DFT results

hexagonal Pt2Si3 (P63/mmc, hexagonal), Re_Pt, 6.25% Re-doped / v2-sregTM / density of states within about 0.4 eV of the Fermi level: 0.282 states/eV per atom
V5MoRu2C2N2 (C2) / DFT (PBEsol) / density of states within about 0.4 eV of the Fermi level: 0.673 states/eV per atom / energy of mixing from Mo3RuCN and V3RuCN in the Imm2 structure: -1.991 meV/atom
hexagonal ordered MoAs0.5P0.5 (P-6m2, hexagonal), Mo_As[0], supercell size: 36 atoms / DFT (r2SCAN) / density of states within about 0.4 eV of the Fermi level: 0.433 states/eV per atom
monoclinic Al5Rh6Hf (C2/m, monoclinic) / DFT (PBEsol) / density of states within about 0.4 eV of the Fermi level: 0.376 states/eV per atom
triclinic Ru7Ba2O18 (P-1, triclinic), S_O (site 8 of 9), 1/18 substitution / DFT (PBEsol) / density of states within about 0.4 eV of the Fermi level: 0.654 states/eV per atom / spin polarisation near the Fermi level: -0.41 % / net spin moment of the cell: 0.213 μB / largest spin moment on one atom: 0.201 μB
tetragonal CoRuLaB2 (I-4m2, tetragonal), La_Co[0], supercell size: 25 atoms / r²SCAN-L / density of states within about 0.4 eV of the Fermi level: 0.467 states/eV per atom
orthorhombic Ir2Si (Pnma, orthorhombic) / DFT (LDA) / density of states within about 0.4 eV of the Fermi level: 0.497 states/eV per atom
tetragonal Pd7ScSr2P3 (I-4m2, tetragonal), V_P[0] (4-fold site), supercell size: 26 atoms / DFT (PBEsol) / density of states within about 0.4 eV of the Fermi level: 0.430 states/eV per atom
hexagonal Fe6MnGe6 (P6/mmm, hexagonal) / DFT (r2SCAN) / density of states within about 0.4 eV of the Fermi level: 0.446 states/eV per atom / spin polarisation near the Fermi level: -19.21 % / largest spin moment on one atom: 4.029 μB
trigonal Nb2V2C3Si (P3m1, trigonal) / DFT (r2SCAN) / density of states within about 0.4 eV of the Fermi level: 0.530 states/eV per atom
orthorhombic Ga4NPAs2 (Pmm2, orthorhombic), Sb_N, 1/4 substitution / DFT (r2SCAN) (remark: doubtful: the average over energy may be far from the value at the Fermi level itself, and can even change the other way) / density of states within about 0.4 eV of the Fermi level: 0.038 states/eV per atom
hexagonal Al5Mo (P6322, hexagonal), Pd_Al (site 3 of 3), 1/40 substitution / DFT (r2SCAN) / density of states within about 0.4 eV of the Fermi level: 0.232 states/eV per atom
tetragonal Fe2CeP2 (I4/mmm, tetragonal) / mBEEF / density of states within about 0.4 eV of the Fermi level: 0.923 states/eV per atom
hexagonal Fe2Lu (P63/mmc, hexagonal), Ti_Lu, 8.33% Ti-doped / DFT (r2SCAN) (remark: doubtful) / density of states within about 0.4 eV of the Fermi level: 0.930 states/eV per atom / spin polarisation near the Fermi level: -57.79 % / net spin moment of the cell: 44.15 μB / largest spin moment on one atom: 2.523 μB
Mn5FeNi4 (P4/m) / DFT (PBEsol) / density of states within about 0.4 eV of the Fermi level: 0.924 states/eV per atom / spin polarisation near the Fermi level: 1.72 % / largest spin moment on one atom: 3.428 μB
A15 IrV3 / BLYP / density of states within about 0.4 eV of the Fermi level: 0.847 states/eV per atom
monoclinic Ta2TeSe2 (Pm, monoclinic) / optB88-vdW / density of states within about 0.4 eV of the Fermi level: 0.402 states/eV per atom
cubic BiPdSe (P213, cubic), Pd_Se[0], supercell size: 24 atoms / r²SCAN+SOC / density of states within about 0.4 eV of the Fermi level: 0.422 states/eV per atom
Ag7Cu (Fm-3m), Co substituting for Cu, 1 in 4 / SCAN+rVV10 / density of states within about 0.4 eV of the Fermi level: 0.357 states/eV per atom / spin polarisation near the Fermi level: -28.02 % / net spin moment of the cell: 1.846 μB / largest spin moment on one atom: 1.986 μB
tetragonal Bi4Ag3MgSr2 (P-4m2, tetragonal) / DFT (PBEsol) / density of states within about 0.4 eV of the Fermi level: 0.185 states/eV per atom
trigonal RhLa6Te2 (P31m, trigonal), Y_La (14-fold site), 1/18 substitution / DFT (PBEsol) / density of states within about 0.4 eV of the Fermi level: 0.991 states/eV per atom
tetragonal Ni2PdPt (P4mm, tetragonal), Fe_Ni (next to 8 Ni and 4 Pt), 1/16 substitution / DFT (PBEsol) / density of states within about 0.4 eV of the Fermi level: 1.385 states/eV per atom / spin polarisation near the Fermi level: -40.36 % / net spin moment of the cell: 17.39 μB / largest spin moment on one atom: 2.966 μB
tetragonal GaPdCoTi (I-4m2, tetragonal), V_Ti[0], supercell size: 32 atoms / DFT (r2SCAN) / density of states within about 0.4 eV of the Fermi level: 0.474 states/eV per atom
tetragonal Al3Mo4 (I4/mmm, tetragonal) / DFT (r2SCAN) / density of states within about 0.4 eV of the Fermi level: 0.494 states/eV per atom